DFT results

Y3Au7Ga4 (P-1) by HSE06 hybrid DFT -> density of states within about 0.4 eV of the Fermi level 0.393 states/eV per atom
NbMo4Pt2Cu (P-4m2), Mo_Nb×, 32-atom host supercell by r2SCAN meta-GGA -> density of states within about 0.4 eV of the Fermi level 0.705 states/eV per atom
CaPtIn5 (P4/mmm), Cd_In (11-fold site), sublattice concentration 1/20 by r2SCAN+SOC -> density of states within about 0.4 eV of the Fermi level 0.307 states/eV per atom
gamma-titanium monoaluminide, Ge_Al, sublattice concentration 1/16 by HSE06 hybrid DFT -> density of states within about 0.4 eV of the Fermi level 0.571 states/eV per atom
Zr3TaSe8, two-dimensional crystal by DFT (PBEsol) -> density of states within about 0.4 eV of the Fermi level 0.322 states/eV per atom
RuIr3 (P-6m2), Pd_Ir (next to 12 Ir), sublattice concentration 1/27 by r2SCAN+SOC -> density of states within about 0.4 eV of the Fermi level 1.010 states/eV per atom
ZrAuGe2 (C2/m), Cd_Au, sublattice concentration 1/8 by HSE06 hybrid DFT -> density of states within about 0.4 eV of the Fermi level 0.352 states/eV per atom
Y3CuO(100) surface (Cmcm), 3.6 Å slab by HSE06 hybrid DFT -> density of states within about 0.4 eV of the Fermi level 0.559 states/eV per atom
Sr2Au5Al5 (Pmmm), Hg_Al (next to 3 Al and 5 Au), sublattice concentration 1/10 by HSE06 hybrid DFT -> density of states within about 0.4 eV of the Fermi level 0.324 states/eV per atom
Ti3Sn (Pm-3m), Ga_Ti, sublattice concentration 1/24 by SG4 -> density of states within about 0.4 eV of the Fermi level 1.409 states/eV per atom
Ti3WMo2B4 (Amm2), Vac_B× (site 1 of 3), 30-atom host supercell by HSE06 hybrid DFT -> density of states within about 0.4 eV of the Fermi level 0.314 states/eV per atom
Mo3VSe3Te5 (P3m1), neutral vanadium-on-Se antisite defect (site 1 of 3), 36-atom host supercell by DFT-LDA -> density of states within about 0.4 eV of the Fermi level 0.316 states/eV per atom, spin polarisation near the Fermi level -2.83 %, net spin moment of the cell 0.389 μB, largest spin moment on one atom 0.324 μB
Sr3Ca3Sn10 (C2) by DFT-LDA -> density of states within about 0.4 eV of the Fermi level 0.408 states/eV per atom
Zr3FeN (Cmcm) by DFT-LDA -> density of states within about 0.4 eV of the Fermi level 0.814 states/eV per atom
Ag3BiTe4 (C2/m) by r2SCAN meta-GGA -> density of states within about 0.4 eV of the Fermi level 0.402 states/eV per atom
L12 TiPd3, Fe_Ti, sublattice concentration 1/8 by HSE06 hybrid DFT (remark: doubtful) -> density of states within about 0.4 eV of the Fermi level 0.182 states/eV per atom